Computed values

Formula & System & Theory & Remark & Minimum segregation energy over all sites, relative to a substitutional site in bulk TiSi2 (negative if bound) [eV] \\
\hline
substitutional Al on a Si site at the C54 TiSi2(001)/bcc Ta(110) coincidence interface & one impurity atom per 1.18 nm², supercell of 6:15 surface unit cells, 10.7° in-plane rotation, 1.6% and 0.2% strain applied to tantalum, indexed with a < b < c & DFT (PBEsol) & not checked against measurements; an idealized interface, with no sites tried inside the Ta & -0.66 \\